Calculated properties

crystal	symmetry	case	functional	result
CoMoP₂(11-28)	P6₃/mmc, #194	NM calculation	PBEsol	WF 5.0 eV
CrCuO₄(112)	Cmcm, #63	-	PBEsol	E_surf 0.4 J m⁻²